Ti3Pt2Ga (space group P4/mmm) | r2SCAN | gallium electric field gradient (Vzz) -9.09 ×10²¹ V/m² | gallium electric field gradient (EFG) asymmetry parameter 0.00 | magnitude of the Ga quadrupole coupling constant 37.6 MHz | max. NQR freq. (Ga) 18.8 MHz
Cu₂MnGaSe₄ (space group No. 82) | r2SCAN | manganese electric field gradient (Vzz) -0.64 ×10²¹ V/m² | manganese electric field gradient (EFG) asymmetry parameter 0.00 | magnitude of the Mn quadrupole coupling constant 5.08 MHz | max. NQR freq. (Mn) 1.52 MHz | gallium electric field gradient (Vzz) 0.07 ×10²¹ V/m² | gallium electric field gradient (EFG) asymmetry parameter 0.00
La₃CoGa₃Sn₂ (space group No. 189) | r2SCAN | tin electric field gradient (Vzz) -21.7 ×10²¹ V/m² | tin electric field gradient (EFG) asymmetry parameter 0.00
Ba3Ag4Al4 (space group I-43m) | r2SCAN | barium electric field gradient (Vzz) -14.9 ×10²¹ V/m² | barium electric field gradient (EFG) asymmetry parameter 0.00 | magnitude of the Ba quadrupole coupling constant 85.1 MHz | max. NQR freq. (Ba) 42.5 MHz | silver electric field gradient (Vzz) -8.46 ×10²¹ V/m² | silver electric field gradient (EFG) asymmetry parameter 0.00
Y₅Al₂Bi₂ (space group No. 64) | r2SCAN+rVV10 | aluminum electric field gradient (Vzz) 1.33 ×10²¹ V/m² | aluminum electric field gradient (EFG) asymmetry parameter 0.12 | magnitude of the Al quadrupole coupling constant 4.70 MHz | max. NQR freq. (Al) 1.41 MHz | bismuth electric field gradient (Vzz) 4.62 ×10²¹ V/m² | bismuth electric field gradient (EFG) asymmetry parameter 0.03
Sc₅Ni (space group No. 12) | r2SCAN | nickel electric field gradient (Vzz) 3.00 ×10²¹ V/m² | nickel electric field gradient (EFG) asymmetry parameter 0.66 | magnitude of the Ni quadrupole coupling constant 11.8 MHz | max. NQR freq. (Ni) 6.30 MHz
ordered Rb₀.₅K₀.₅FeCl₄ (space group No. 12) | r2SCAN+U+rVV10 | rubidium electric field gradient (Vzz) -4.38 ×10²¹ V/m² | rubidium electric field gradient (EFG) asymmetry parameter 0.57 | magnitude of the Rb quadrupole coupling constant 14.1 MHz | max. NQR freq. (Rb) 7.43 MHz | potassium electric field gradient (Vzz) -1.77 ×10²¹ V/m² | potassium electric field gradient (EFG) asymmetry parameter 0.39
CaRh₂GaGe (space group No. 107) | r2SCAN | calcium electric field gradient (Vzz) -2.79 ×10²¹ V/m² | calcium electric field gradient (EFG) asymmetry parameter 0.00 | magnitude of the Ca quadrupole coupling constant 2.75 MHz | max. NQR freq. (Ca) 0.589 MHz | rhodium electric field gradient (Vzz) 2.62 ×10²¹ V/m² | rhodium electric field gradient (EFG) asymmetry parameter 0.45